1. monoclinic HfO2 in P21/c, Sr on Hf's site next to interstitial H, net spin 1 μB at charge -2 and 0 μB at charge -3: r²SCAN (remark: one charge is never the lowest (negative U); the pair isn't bound at some charges; the host also self-traps holes; such energies were too low in their lab check) vertical emission energy if radiative (hole capture at charge -3) 0.68 eV, vertical photoionization energy (hole release from charge -2) 4.26 eV
2. adsorbed CH3CH2CH2CH on Al-terminated RuAl(100): rev-vdW-DF2 shortest bond from adsorbate C to surface Al 2.04 Å, longest C-C bond length within the adsorbate 1.53 Å
3. silicon dangling bond backed by one germanium, one oxygen and one silicon atom near the interface of HfO2/SiO2 on Si0.5Ge0.5(001) strained to the silicon lattice, 0.4 Å into the Si0.5Ge0.5 from interface 4, the lower (001) face of Si0.5Ge0.5 against SiO2, total charge 0, reaction: Si• + H2 → Si-H + H: RPBE (remark: one path at one site in one model; the released atom ends up bonded, not free; the same calculation in HSE06 missed its lab check) energy of the initial state relative to the neutral dangling bond alone and H2 in the gas 0.08 eV, energy of the transition state relative to the neutral dangling bond alone and H2 in the gas 1.12 eV, reaction energy from separated reactants to separated products 1.10 eV
4. gas-phase dissociative ionization e⁻ + MeCp → C6H6⁺ (SMILES CC1=CC=C[C]1) + H + 2 e⁻, parent molecule: methylcyclopentadienyl radical: ωB97M-V//ωB97X-D3(BJ) (remark: not checked against measurements; a ground state's spin is unsure) thermochemical threshold energy at 0 K 13.02 eV
5. conversion of adsorbed CH2 and adsorbed oxygen into adsorbed CH and adsorbed OH on Ir(111): harmonic transition-state theory on rev-vdW-DF2 (remark: this method missed its lab check on barriers) log10 of the forward rate constant in s⁻¹ (200 °C, per site at unit coverages) 0.7, log10 of the forward rate constant in s⁻¹ (300 °C, per site at unit coverages) 2.9, log10 of the forward rate constant in s⁻¹ (400 °C, per site at unit coverages) 4.5, log10 of the backward rate constant in s⁻¹ (300 °C, per site at unit coverages) -1.2
6. the first transition state in the aqueous cleavage of the Si-N bond of Si(OH)3-NHBH2 (a cluster model of SiBN) by OH⁻, 3 further explicit waters, etchant at 1 mol/L, associative path; at this point: Si-O forms: B3LYP-D4/C-PCM Si-N distance (bond to the leaving group) 1.775 Å, magnitude of the imaginary frequency 218 cm-1, Si-O distance (forming bond) 2.316 Å, angle between the forming bond and the bond to the leaving group 176 degrees
7. perovskite CaTiO3 with 1 Ca replaced by Mg in a supercell of 8 formula units, stress-free, space group Pm: r2SCAN+rVV10 (remark: not checked against measurements) largest displacement of O from its ideal site 0.65 Å
8. YHg3 in P63/mmc, r2SCAN-relaxed structure: LAK mean Fermi velocity 7.29 ×10⁵ m/s
9. Si3N4(0001) (β phase, clean surface), band of the C-H stretch of CH3 bonded to N (the 2nd highest in wavenumber of 3 such; one mode per cell) at the reacting site after the step Hf(NEtMe)4 → Hf(NEtMe)3* + NEtMe*, 1.5 nm² surface cell: GGA-PBEsol (remark: such values missed their lab check in r2SCAN+rVV10; the product may have lower forms) harmonic wavenumber 2839 cm-1
10. bare TiN(100) surface, C atom (bonded to H and 2 C, and to Ti of the surface; one of 2 alike) of intact adsorbed thiophene, adsorbate coverage of 0.86 per nm²: r2SCAN+rVV10 bond length C-H 1.09 Å, shortest bond length C-C 1.36 Å, longest bond length C-C 1.48 Å, bond length C-Ti (to the surface) 2.75 Å, height above the adsorbate-free surface's top heavy atom 2.4 Å
11. 2H-tungsten disulfide in P63/mmc, C interstitial (C_i), using elemental reference phases for the atomic chemical potentials: rev-vdW-DF2 with HSE06 band edges (remark: a lower state may be missing; not checked against measurements) formation energy with Fermi level in mid gap 3.43 eV, most stable charge with Fermi level in mid gap -1 e
12. TiO2(101) (anatase, clean surface), ordered monolayer of the thiol C18H38S (R-SH → RS* + H*, R = octadecyl, H* on a surface anion), Γ = 2.58 molecules nm⁻², 1/cell: BEEF-vdW on rev-vdW-DF2 geometries (remark: not checked against measurements; protons moved, so the layer isn't quite the equation's product) reaction energy per molecule (from the uncoated surface and the gas, negative if favourable) -1.76 eV
13. the gas-phase dissociative electron attachment e⁻ + NbO(OMe)3 → Nb(OMe)3⁻ + O: r2SCAN-D4//ωB97X-D3(BJ) (remark: not checked against measurements) thermochemical threshold energy at 0 K 7.81 eV
14. Si(100)-(2×1) with one Cl on each dimer atom and adsorbed TiI4, molecular adsorbate, areal density 0.85 nm⁻²: RPBE-D3//r2SCAN+rVV10 (remark: not checked against measurements; at best metastable, as a reacted form is lower in r2SCAN+rVV10) adsorption energy (negative if bound) -0.41 eV
15. amorphous mixed oxide of indium, gallium and zinc in the atomic proportions 2:1:1, O atom (neighbours Ga at 1.84 Å (which has 4 O), In at 2.10 Å (4 O), In at 2.20 Å (5 O); 2.59 Å from the defect) at an O vacancy holding one H (charge -1; as H on metal; the missing O was bonded to 2 In and 2 Zn; nearest metals Zn at 1.5 Å, Zn at 2.1 Å, In at 2.5 Å, In at 2.5 Å and In at 2.9 Å): LAK on r2SCAN geometries (remark: such values missed their lab check; a learned potential made the glass; it may ionize in a larger cell; metals trap two of the electrons, and in HSE06 such forms are almost never as stable as charge +1; includes a lasting rearrangement of the glass) quadrupole coupling C_Q of ¹⁷O 5.73 MHz, field-gradient asymmetry η 0.24
16. single V atom on freestanding 1H-MoS2 monolayer with one S vacancy in the top S layer: r2SCAN+rVV10 (remark: this method missed its lab check) binding energy (at its deepest site, against the free atom, positive if bound) 4.15 eV, energy relative to the free atom (at the transition state for passing through) -0.70 eV, energy relative to bulk V (at its deepest site) 0.76 eV, energy relative to bulk V (at the transition state for passing through) 4.21 eV, energy relative to an adatom on the pristine sheet (at its deepest site) -1.71 eV, energy relative to an adatom on the pristine sheet (at the transition state for passing through) 1.74 eV
17. cristobalite-like GeSe2 in I-42d, interstitial O: r2SCAN+rVV10 (remark: the guest may have taken a host atom's site) Bader charge of the O atom (defect charge 0) -1.23 e
18. polar AbA BcB configuration of parallel bilayer MoSe2, notation starts at the bottom, capitals mark anions, subject to a perpendicular field D/ε0, positive when directed upward, structure kept fixed, step is the potential change from the lower vacuum to the upper, net of the bare applied-field drop: r2SCAN+rVV10 (remark: not checked against measurements) electrostatic potential step at 2 V/nm 2176.8 mV
19. gas-phase oxygen transfer Ir(MeCp) + N2O → IrO(MeCp) + N2: ωB97X-D3(BJ) reaction entropy at 298 K and 1 bar -24.5 J/(mol K), zero-point contribution to the reaction enthalpy 0.1 kJ/mol
20. Co in Fm-3m, free-standing 0.73 nm thick (110) film, 6 atomic layers: GGA-PBEsol relaxed interlayer spacing (layers 1 and 2 from the top) 1.054 Å, relaxed interlayer spacing (layers 2 and 3 from the top) 1.278 Å, relaxed interlayer spacing (layers 3 and 4 from the top) 1.213 Å
21. cubic STO, substitutional As impurity at the O site (AsO): r2SCAN with HSE06 band edges (remark: an unsure finite-size correction; the host's gap is unsure; this method missed its lab check) transition level above valence band (+5/+3) 2.06 eV, transition level below conduction band (+5/+3) 1.27 eV
22. homogeneous gas-phase protolytic reaction between WOF4 and HCl producing WOClF3 and HF: r2SCAN-D4//ωB97X-D3(BJ) (remark: the same calculation in ωB97M-V missed its lab check on transition metals' reaction enthalpies) reaction enthalpy at 298 K 28.9 kJ/mol
23. fragmentation of a free GeO molecule into the Ge⁻ anion and atomic oxygen upon electron capture: PBE0-D3(BJ)//ωB97X-D3(BJ) (remark: not checked against measurements) thermochemical threshold energy at 0 K 5.15 eV
24. low-density amorphous InGaZnO4 (5.53 g/cm³), O atom (bonded to 1 In, 1 Ga and 1 Zn; 3.44 Å from the defect) at an O vacancy holding one H (charge +1; as H on metal; the missing O was bonded to 1 Ga and 2 Zn; nearest metals Ga at 1.7 Å, Zn at 1.8 Å, Zn at 2.4 Å, Zn at 3.3 Å and Zn at 3.4 Å): LAK on r2SCAN geometries (remark: such values missed their lab check; a learned potential made the glass) quadrupole coupling C_Q of ¹⁷O 5.29 MHz
25. W2C in P-31m, interstitial Al: optB86b-vdW on r2SCAN geometries (remark: not checked against measurements) solution energy (against bulk Al) 4.44 eV
26. CuAl in C2/m, substitutional W impurity at the Al site (WAl), 2d Wyckoff site of Al, cell setting with β = 125°: GGA-PBEsol (remark: not checked against measurements) formation energy relative to that of W's most stable site (extreme Cu-rich limit, where a native defect costs no energy) 1.06 eV, formation energy relative to that of W's most stable site (extreme Al-rich limit, where a native defect costs no energy) 1.99 eV, formation energy relative to that of W's most stable site (chemical potentials midway between their two extremes) 1.52 eV
27. the gas-phase dissociative electron attachment e⁻ + Mo(CO)3(CNMe) → Mo(CO)2(CNMe)⁻ + CO, CNMe: methyl isocyanide: r2SCAN-D4//ωB97X-D3(BJ) (remark: not checked against measurements) thermochemical threshold energy at 0 K 0.91 eV
28. ZrO2 (polar orthorhombic, No. 29) doped with Lu and Ta on 12.5% and 12.5% of the cation sites respectively, fully relaxed Zr24Lu4Ta4O64 supercell, one special quasi-random structure: HSE (remark: not checked against measurements) lattice constant a 5.272 Å, lattice constant b 5.060 Å, lattice constant c 5.090 Å
29. F-terminated α-Al2O3(0001) with a bridging F coverage of 15.3 nm⁻², surface Al atom (bonded to 2 F and 3 O, and to N of the adsorbate; 0.8 Å below the adsorbate-free surface's top heavy atom; one of 2 alike) beside reacted NH (turned into FHN (with F from the slab, on Al)), adsorbate coverage of 0.73 per nm²: r2SCAN on r2SCAN+rVV10 geometries (remark: other products may be lower) Bader charge of Al (ground state) 2.51 e, Bader charge of Al (with the core hole, counting its charge) 2.99 e, range of the initial-state Al 2p3/2 shifts over the like atoms (highest less lowest) 0.30 eV
30. zinc blende boron nitride, substitutional Zr impurity at the B site (ZrB), q = +1, defect density 1×10²⁰ cm⁻³, without phonon-carrier scattering: r2SCAN + T-matrix and Boltzmann transport (remark: this method missed its lab check on dopants that give free carriers; the defect's scattering is probably a little low) mean phonon-defect scattering rate (3 THz) 8.0 ns⁻¹, mean phonon-defect scattering rate (4 THz) 210 ns⁻¹, mean phonon-defect scattering rate (6 THz) 130 ns⁻¹, mean phonon-defect scattering rate (8 THz) 73 ns⁻¹, mean phonon-defect scattering rate (12 THz) 110 ns⁻¹, mean phonon-defect scattering rate (16 THz) 130 ns⁻¹
31. amorphous phase of In2O3, reaction In-O + H2O → In-OH + H-O of one molecule with one In-O bond, at one 2.07 Å bond picked for a low transition state and for a low product, with the attacked In bonded to 5 O, and the leaving O to 3 In at angles of 90° and 143° to the bond, in the product: r2SCAN+rVV10 (remark: a learned potential made the glass; other bonds change too; the attacked bond doesn't fully break) Bader charge of the attacked In 1.92 e, Bader charge of the leaving O -1.30 e, Bader charge of the molecule's O -1.31 e, Bader charge of the transferred H 0.62 e
32. intermediate of the gas-phase oxidative addition Mo(CH2CHCH2)Cp(CO) + H2 → MoH2(CH2CHCH2)Cp(CO), singlet spin state, old bonds retained alongside the new: ωB97M-V//ωB97X-D3(BJ) (remark: not checked against measurements) enthalpy at 298 K relative to the separated reactants -79.1 kJ/mol